Formula & Symmetry & Theory & Incompressibility [GPa] \\
\hline
V$_3$Pb intermetallic & Cmcm & DFT (r2SCAN) & 128 \\